a Si dangling bond (backed by two Si and one O) near the interface of SiO2 on Si0.75Ge0.25(001) strained to Si (0.7 Å into the Si0.75Ge0.25 from interface 2, total charge +1, reaction: Si-F → bare Si + F in a nearby bond) was studied in r2SCAN + transition-state theory with a kT/h prefactor (remark: one path at one site in one model; more than one step, with one saddle converged; not checked against measurements), where its log10 of the reverse rate in s⁻¹ at 125 °C equals -1.6 and its log10 of the reverse rate in s⁻¹ at 400 °C equals 4.5.